First-principles data

[WC] Ba2SSeTe2 (space group P1, no. 1) (remark: doubtful: it includes the strain energy of another functional's geometry): formation energy referenced to the P1 phases of Ba2Se3S and Ba2Te3S = 11.71 meV atom⁻¹